Within r2SCAN meta-GGA, tellurobismuthite (Bi2Te3) is found to have a calculated density of 7.28 g/cm³, an energy relative to competing phases of -64 meV per atom and a cohesive energy (E_coh) of 2.55 eV atom⁻¹. Measurements on Bi2Te3 (R-3m) find a density of 7.7 g/cm³ (tetradymite) and a cohesive energy of 2.34 eV per atom (heats of formation).
Within HSE06 hybrid DFT, Y3MoO6 (Ia-3) is found to have a total magnetic moment per atom of 0.00 μ_B/atom.
Hf2Ta2Al3 (P6/mmm) was studied in r2SCAN meta-GGA, where its total magnetic moment per atom equals 0.00 μ_B/atom.
InNb3O9 (P2_1) was studied in r2SCAN, static, by perturbation theory, where its maximum static SHG coefficient for parallel polarizations equals 5.13 pm/V and its static powder d_eff equals 3.019 pm/V.